Sc4Ni2InGe4 in C2/m
functional: r2SCAN
maximum ρλ over the transport axes: 93.7 ×10⁻¹⁶ Ω m²